Computed values

| crystal | space group | system | method | remark | result |
|---|---|---|---|---|---|
| reaction HF + Si(OH)(SiH3)2(OSiH3) → SiF(OH)(SiH3)(OSiH3) + SiH4 in aqueous solution | - | undissociated molecules at 1 mol/L in pure water, no explicit solvent | ωB97M-V/SMD//B3LYP-D4 | checked against only a few measurements; the continuum hydrates HF too weakly | change in Gibbs energy on reaction at 25 °C -163.4 kJ/mol; Eel(products) − Eel(reactants) -156.7 kJ/mol |
| the gas-phase reaction NbF2 → NbF + F | - | - | a collision-limit estimate on ωB97M-V//PBE0-D3(BJ) | not checked against measurements | maximum possible log10 k∞ at 200 °C, k∞ in s⁻¹ -54.4; maximum possible log10 k∞ at 300 °C, k∞ in s⁻¹ -42.0; maximum possible log10 k∞ at 400 °C, k∞ in s⁻¹ -33.3 |
| gaseous Pd(allyl)(OH)⁺ | - | cation of: (allyl)(hydroxo)palladium | ωB97M-V//ωB97X-D3(BJ) | - | 2S+1 (ground state) 2 |
| SiI3N(CH3)2* → SiI2N(CH3)2* + I* on the Si-terminated C54-TiSi2(111) surface | - | - | optB88-vdW//rev-vdW-DF2 | not checked against measurements | ΔrE for separately adsorbed species -1.22 eV |
| Ru–O bond scission of RuO* to Ru* + O* over the Al termination of RuAl(100) | - | - | harmonic transition-state theory on rev-vdW-DF2 | this method missed its lab check on barriers; the program warned about an electronic state | log10 k_fwd (s⁻¹) at 200 °C 7.6; log10 k_fwd (s⁻¹) at 300 °C 8.6; log10 k_fwd (s⁻¹) at 400 °C 9.3; log10 of the site-normalized backward rate constant in s⁻¹ at unit coverages, 300 °C 4.4 |
| diamond cubic Si | Fd-3m | C on Si's site next to Zn on Si's site, charge -1, spin 1/2, about Cs symmetry, nucleus: Zn with 1 C at 2.12 Å and 3 Si at 2.42 to 2.53 Å, part of the defect, 2.51 Å from the atom with the most spin | hybrid DFT (HSE06) | - | ⁶⁷Zn electric quadrupole coupling e²qQ/h 29.8 MHz; EFG asymmetry (Vxx − Vyy)/Vzz 0.53; N↑ − N↓ in the atom's Voronoi cell 0.120 electrons; l = 0 projected spin population in the atom's PAW sphere -0.003 electrons; site-projected net spin of p character (PAW sphere) 0.048 electrons; Nd↑ − Nd↓ in the atom's PAW sphere 0.011 electrons |
| gas-phase reaction Al(OEt)3 + NH3 → Al(NH2)(OEt)2 + EtOH | - | - | ωB97M(2)//PBE0-D3(BJ) | not checked against measurements; the saddle lies below the separated products; the reactants first form a complex; the barrier from the reactants' complex may be much higher | enthalpy of activation at 298 K (one step, relative to separated reactants) -32.2 kJ/mol |
| dissociation of adsorbed AlClI2 into adsorbed AlClI and I on the Al/Ir-terminated IrAl(110) surface | - | - | r²SCAN+rVV10//rev-vdW-DF2 | this method puts whole depositions too far uphill | ΔrE for separately adsorbed species -0.06 eV |